* Ga3AlP4 (P-43m), electrons: HSE06 + SOC highest power factor over relaxation time (with a coefficient of at least 100 microvolt per K, 600 K) 39 ×10¹⁰ W/(m K² s)
* Ca2Mn2O5 (Pbam): r2SCAN+U nearest neighbours (Mn–O) 1.87 Å, nearest neighbours (Ca–O) 2.40 Å
* Ti2Rh6B (Fm-3m): r²SCAN mean linear thermal expansion (100 K) 5.2 ppm/K, mean linear thermal expansion (200 K) 7.5 ppm/K, mean linear thermal expansion (300 K) 8.3 ppm/K, mean linear thermal expansion (400 K) 8.7 ppm/K, mean linear thermal expansion (500 K) 8.9 ppm/K, mean linear thermal expansion (700 K) 9.2 ppm/K
* HoFe2B2 (I4/mmm): r²SCAN percent change of axes for 1 percent of volume (a) 0.13, percent change of axes for 1 percent of volume (c) 0.73
* Ca2BN2Cl (Pnma), mobile electrons: HSE06 + SOC Seebeck coefficient at 300 K (doping 1e+18 per cm³) -386 μV/K, Seebeck coefficient at 300 K (doping 1e+19 per cm³) -197 μV/K, Seebeck coefficient at 300 K (doping 1e+20 per cm³) -61 μV/K
* Pr2Be2GeO7 (P-42_1m), T/K = 600: r²SCAN lattice thermal conductivity 4.0 W/(m K), isotopically pure lattice thermal conductivity 4.0 W/(m K), lattice thermal conductivity in 100 nm grains 2.8 W/(m K), lattice thermal diffusivity 1.3 mm²/s, isochoric heat capacity 3.11 MJ/(m³ K), heat capacity weighted anharmonic linewidth percent of frequency 4.0
* Sr2ScGaO5 (Ima2), T/K = 600: r²SCAN frequency below which heat is carried (50%) 58 cm-1, frequency below which heat is carried (90%) 370 cm-1
* chalcopyrite InGaAs2: r²SCAN Frohlich binding (hole) 6 meV, Frohlich binding (electron) 2 meV
* Ba(NH3)2(BH4)2 (Pnc2): r2SCAN and r2SCAN+rVV10 refractive indices for light polarised (along a) 1.573, refractive indices for light polarised (along b) 1.582, refractive indices for light polarised (along c) 1.581
* Sr2ZnN2 (I4/mmm), mobile electrons: HSE06 + SOC Seebeck coefficient at 300 K (doping 1e+18 per cm³) -376 μV/K, Seebeck coefficient at 300 K (doping 1e+19 per cm³) -189 μV/K, Seebeck coefficient at 300 K (doping 1e+20 per cm³) -76 μV/K, Seebeck coefficient at 300 K (doping 1e+21 per cm³) -77 μV/K
* BaSr2AlO4F (I4/mcm), holes: r2SCAN + SOC Seebeck coefficient at 300 K (doping 1e+18 per cm³) 673 μV/K, Seebeck coefficient at 300 K (doping 1e+19 per cm³) 475 μV/K, Seebeck coefficient at 300 K (doping 1e+20 per cm³) 280 μV/K, Seebeck coefficient at 300 K (doping 1e+21 per cm³) 112 μV/K
* Cu2HgSiTe3Se (Cm): HSE06 + SOC undoped conductivity over relaxation time (third, 300 K) 6.5e-06 ×10¹⁸ per Ω m s, undoped conductivity over relaxation time (third, 600 K) 0.0061 ×10¹⁸ per Ω m s, undoped conductivity over relaxation time (third, 900 K) 0.084 ×10¹⁸ per Ω m s
* K6MgO4 (P6_3mc), mobile electrons: HSE06 + SOC Seebeck coefficient at 900 K (doping 1e+18 per cm³) -563 μV/K, Seebeck coefficient at 900 K (doping 1e+19 per cm³) -366 μV/K, Seebeck coefficient at 900 K (doping 1e+20 per cm³) -180 μV/K, Seebeck coefficient at 900 K (doping 1e+21 per cm³) -46 μV/K
* BiInS (C2/m): r2SCAN + SOC (remark: The undoped crystal's own electrons and holes change the coefficient by 10 μV/K or more up to 10¹⁹ per cm³ at 600 K and up to 10¹⁹ at 900 K, and the second set's often at heavier doping and lower temperature too. Those values hang on the gap, and on giving electrons and holes the same relaxation time. r2SCAN usually makes a gap too narrow. HSE06 gives these bands a gap of 0.41 eV) undoped conductivity over relaxation time (third, 300 K) 0.0016 ×10¹⁸ per Ω m s, undoped conductivity over relaxation time (third, 600 K) 0.086 ×10¹⁸ per Ω m s, undoped conductivity over relaxation time (third, 900 K) 0.38 ×10¹⁸ per Ω m s
* BaNdFe2O5 (Pmma): r2SCAN+U and PBEsol+U electronic permittivity 5.98, ionic permittivity 21.8, refractive index 2.44, birefringence 0.140, reflectance below the gap 0.176, electronic polarisability 18.2 Å³ per formula unit
* BaSeF (C2/m): r2SCAN+rVV10 mean phonon frequency (Ba) 99 cm-1, mean phonon frequency (Se) 125 cm-1, mean phonon frequency (F) 220 cm-1